Calculated properties

| compound | space group | case | method | lower limit of the electrochemical stability window vs. Li [V] | Q_red (first step, Li uptake) [mAh/g] | oxidation potential vs. Li metal [V] | first-step Li extraction capacity [mAh/g] |
|---|---|---|---|---|---|---|---|
| Li4GeO4 | Cmcm | metal: Li | DFT (r2SCAN) | 1.11 | 652 | 3.27 | 326 |